* HfZrW2C2N2 (space group C2/m): HSE06 calculated energy band gap 0.00 eV
* monoclinic YFeIn (space group C2/m, No. 12): HSE06 (remark: doubtful: it relaxed to a cell whose proportions differ from the given one's by over 8%) magnetic moment per atom 0.90 Bohr magnetons per atom
* trigonal In<sub>4</sub>Al<sub>2</sub>N<sub>3</sub>As<sub>3</sub> (space group P3m1, No. 156): MACE-MPA-0 (machine-learned potential) (remark: without LO-TO splitting) ω<sub>max</sub>(Γ) 559 1/cm
* Mn3Sn (space group P63/mmc): SevenNet-0 (machine-learned potential) volume 14.2 Å^3/atom
* SrPtCl6 (space group R-3m): PET-OMat-S+D3(BJ) (machine-learned potential) heat of formation -1.47 eV/atom
* orthorhombic Pt<sub>4</sub>NiAl<sub>2</sub>Ge<sub>3</sub> (space group Amm2, No. 38): HSE06 (remark: doubtful: it includes the strain energy of another functional's geometry) heat of formation -0.48 eV/atom
* tetragonal RbMg<sub>4</sub>Sb<sub>3</sub> (space group P4/mmm, No. 123), +0.5% [001] uniaxial strain: r2SCAN+D4 volume 31.0 Å^3/atom
* tetragonal Hf<sub>5</sub>Ir<sub>4</sub>Co (space group P4/mmm, No. 123): BLYP (remark: not the ground state) electronic density of states near the Fermi level (within about 0.2 eV) 0.721 states/eV per atom, spin polarisation in the vicinity of the Fermi level -2.77 %, maximum local spin moment 1.235 Bohr magnetons
* tetragonal Ca<sub>2</sub>InGaN<sub>2</sub> (space group P4mm, No. 99): SG4 electronic density of states near the Fermi level (within about 0.2 eV) 0.140 states/eV per atom
* Ba2Li6In (space group P-3m1), -1.5% uniaxial strain along [0001]: r2SCAN volume 29.3 Å^3/atom
* hexagonal Lu<sub>3</sub>O<sub>8</sub> (space group P-62m, No. 189): TASK electronic density of states near the Fermi level (within about 0.4 eV) 0.798 states/eV per atom
* AuSbSn (space group R-3m): HSE06 calculated energy band gap 0.00 eV
* monoclinic AuCu<sub>5</sub>Sn<sub>6</sub> (space group C2/m, No. 12): PBEsol shortest Cu–X distance (X in the first shell) 2.483 angstrom, maximum distance from Cu to its first-shell neighbors 2.761 angstrom
* tetragonal ordered Sn<sub>0.0625</sub>Ge<sub>0.125</sub>Si<sub>0.8125</sub> (space group P-42m, No. 111): PBEsol (remark: doubtful: the gap is so narrow that the bands may be inverted) electron effective mass 0.24 m_0
* monoclinic RhNiSi<sub>3</sub>Ge (space group P2/m, No. 10): PET-OMat-S (machine-learned potential) heat of formation -0.35 eV/atom
* trigonal NbGe<sub>2</sub>O<sub>6</sub> (space group P-31m, No. 162): mBEEF volume 10.1 Å^3/atom